First-principles data

With HSE06, we obtain for ZnAu [R-3m] (2 + 2 superlattice) a mean density of states in a window of roughly ±0.4 eV centred on E_F of 0.254 states/eV per atom.
Calculations on Cu₂GaAlTe₂Se₂ [C2, no. 5] with MACE-MPA-0 (machine-learned potential) yield a lowest zone-center optical phonon frequency (negative if imaginary) of 54.44 cm⁻¹.
With PBEsol, we obtain for TaWMo2N4 [P-3m1] (at 3 GPa) an electron-phonon resistivity at 300 K of 14.1 micro-ohm cm.
Calculations on Ba₂AuIn₃ [Cm, no. 8] with HSE06 yield a mean density of states in a window of roughly ±0.2 eV centred on E_F of 0.578 states/eV per atom.
With PBEsol, we obtain for IrPtAl₂ [Fm-3m, no. 225] a lowest zone-center optical phonon frequency (negative if imaginary) of 104.7 cm⁻¹.
With optB86b-vdW, we obtain for Hf₄Nb₄ZnIn [Cmmm, no. 65] a cell volume per atom of 19.4 Å3/atom.
Calculations on Zn₂Pb₃S₃Se₂ [R-3m, no. 166] with PET-MAD-S 1.6 (machine-learned potential) yield a ΔH_f of -0.62 eV per atom.
Calculations on wakefieldite (YVO₄) ((001) plane strained biaxially by -4.5%, remaining dimensions unchanged) with HSE06 yield a theoretical band gap of 4.57 eV. Experimentally, unstrained YVO4 (I41/amd) has a band gap of 3.5 eV (host of activated phosphor).
With PBEsol, we obtain for Mg2NiZn [Fm-3m] a bulk modulus B of 77 GPa.
With PBEsol, we obtain for Rh₂CuTi₃ [Cmmm, no. 65] a lowest zone-center optical phonon frequency (negative if imaginary) of -79.91 cm⁻¹.
Calculations on Ta3Co2In3 [P-62m] with PBEsol yield a net magnetization of 0.21 μB/atom.
Calculations on HfNb₂WP₄ [Pmm2, no. 25] with PET-OMat-S (machine-learned potential) (remark: without LO-TO splitting) yield a highest Γ-point phonon frequency of 397 cm⁻¹.
With PBEsol, we obtain for Al₄BAs₅ [R3m, no. 160] a lowest zone-center optical phonon frequency (negative if imaginary) of 49.32 cm⁻¹.
With PBEsol, we obtain for ScSn₃C₃N [Pm, no. 6] a directional harmonic mean hole mass ⟨1/m_h*⟩⁻¹ of 0.331 m0, a Hill shear modulus of 67.00 GPa, a polycrystalline Young's modulus (Hill) of 172.4 GPa, a VRH Poisson's ratio of 0.287 and an aggregate compressional wave velocity V_P of 6.112 km/s.
With SevenNet-0 (machine-learned potential), we obtain for Cd₂Au₃Si [R-3m, no. 166] (remark: doubtful: it relaxed to a cell whose proportions differ from the given one's by over 8%) a cell volume per atom of 19.4 Å3/atom.
Calculations on Li2PbSe3 [Imm2] with B3LYP (remark: without LO-TO splitting) yield a highest Γ-point phonon frequency of 325 cm⁻¹.